compound & symmetry & theory & shear modulus [GPa] & Young's modulus [GPa] \\
\hline
Li2 Mg1 O4 Si1 & Pc & DFT (r2SCAN) & 52 & 131 \\